## Cu2Hg4Al2Te3Se5 [Pm]
DFT-LDA results
remark: doubtful: it includes the strain energy of another functional's geometry
energy of mixing from CuHg2AlTe4 and CuHg2AlSe4 in the Pmn21 structure: 20.94 meV/atom